| formula | symmetry | system | theory | remark | result | experiment |
|---|---|---|---|---|---|---|
| Mn3Fe5O12 | R-3 | - | r2SCAN+U | - | shear modulus 81 GPa; elastic modulus 211 GPa | - |
| Ti3AlO | Cmcm | - | r²SCAN | - | volumetric mass density 4.52 g/cc; energy relative to competing phases 2 meV per atom; atomisation energy per atom 5.48 eV atom⁻¹; density of states at the Fermi level 0.57 per eV per atom | - |
| NiPtS2Br2 | P-3m1 | - | HSE06 | - | computed Eg^dir 2.52 eV | - |
| intermetallic Rh3Sn2Bi | P6/mmm | - | r²SCAN | - | volume per atom 19.9 Å³ per atom | - |
| Lu3As2Se | Immm | - | r²SCAN | - | shear modulus 62 GPa; elastic modulus 151 GPa | - |
| hafnium silicide HfSi | F-43m | - | HSE06 | - | magnetic moment 0.00 μB per atom | - |
| double perovskite Ba2InSbO6 | - | - | HSE06 | - | computed Eg^dir 2.71 eV; volumetric mass density 7.12 g/cc; energy relative to competing phases -56 meV per atom | Ba2InSbO6 (tetragonal): density 7.33 g/cm³ |
| Cs2NaNi3RhTe6(0001) surface | R-3m | no spin | r2SCAN+rVV10 | may be polar | surface energy σ 0.40 J/m^2 | - |
| copper beryllium tin telluride Cu2BeSnTe4 | I-4 | - | HSE06+D3 | - | computed VBM–CBM gap 0.91 eV | - |
| platinum telluride Pt2Te3 | R-3m | - | the bands' velocities (r2SCAN, with PBEsol's spin-orbit correction) | - | unscreened free-carrier plasma energy (r2SCAN meta-GGA, any SOC correction included) 2.91 eV | - |
| strontium lanthanum titanium oxide SrLa4Ti4O15 | P-3c1 | - | r²SCAN | - | volumetric mass density 6.08 g/cc; energy relative to competing phases 9 meV per atom; atomisation energy per atom 6.89 eV atom⁻¹ | - |
| ScHfPt2SnBi | P-4m2 | - | r2SCAN with the gap of HSE06, with independent particles | - | film extinction coefficient at 365 nm 2.80; film refractive index at 365 nm 3.48 | - |
| NaInGeSe4 | I-4 | - | r2SCAN+rVV10 | - | shear modulus 10 GPa; elastic modulus 26 GPa | - |
| gallium thorium nitride GaTh3N5 | Pnma | no spin | r2SCANh | - | computed VBM–CBM gap 2.35 eV | - |
| Ag2MgGeTe4 | I-4 | - | r2SCAN+rVV10 | - | volume per atom 31.4 Å³ per atom | - |
| manganese niobium oxide MnNb2O6 | P4_2/mnm | gap: HSE06, wavelength: 193, thickness: 500 | r2SCAN+U with independent particles and HSE06's gap, at long wavelengths | - | static refractive index in the independent-particle approximation 2.41; long-wavelength birefringence in the independent-particle approximation 0.001 | - |
| Cd2TeSe | I-42d | (110) surface | r2SCAN+rVV10 | - | ionisation energy 5.75 eV | - |
| silver thallium selenide Ag6TlSe | Cmcm | - | r2SCAN+rVV10 | - | formation energy -0.10 eV atom⁻¹ | - |
| magnesium copper silver antimonide Mg8CuAg7Sb8 | C2 | - | HSE06 | - | computed VBM–CBM gap 0.23 eV | - |
| CaGe3Se4 | R3 | - | B3LYP, of the electrons alone, at long wavelengths | - | refractive index anisotropy (Δn) 0.126; refractive index 2.893 | - |
| ε-Ag3Sn | Pmmn | - | r2SCAN+rVV10 | - | formation energy 0.00 eV atom⁻¹ | formation enthalpy -16.7 kJ/mol (ε, 298 K, nominal composition Ag0.744Sn0.256, tin solution calorimetry) |
| CuSbTeSe | R3m | temperature: 300, bands: hse06, doping: 20 | Boltzmann transport with scattering in proportion to the density of states (r2SCAN's bands fitted to HSE06's, with spin-orbit coupling) | - | n-type Seebeck coefficient S (n = 10²⁰ cm⁻³, T = 300 K, scattering rate ∝ DOS) 12 uV/K; S (p = 10²⁰ cm⁻³, T = 300 K, τ⁻¹ ∝ DOS) -43 uV/K | - |
| ZnSi5As2 | P-4m2 | temperature: 300, mass of: Si, mass: 72.6 | Boltzmann equation in r2SCAN, with Si's mass set to 72.6 | - | directionally averaged κL at room temperature from the r2SCAN phonon BTE with one element's mass altered 30.87 W/m·K; phonon thermal conductivity κph in the highest-κ direction at room temperature, from the Boltzmann equation with r2SCAN and a modified mass for one element 35.02 W/m·K; lowest directional κL at room temperature (r2SCAN, phonon BTE, mass of one element altered) 22.59 W/m·K; κ_lat anisotropy ratio (max/min) at room temperature from the r2SCAN phonon BTE with mass substitution on a single element 1.55; orientationally averaged lattice thermal conductivity κl at room temperature with monoisotopic elements and mass substitution on one species (Peierls–Boltzmann equation, r2SCAN) 32.09 W/m·K; mean relative phonon linewidth at room temperature (BTE, r2SCAN, one element's mass changed) 0.45 % | - |
| Cs2Sr2SbAsO6 | P3 | - | r²SCAN | - | B0 33 GPa | - |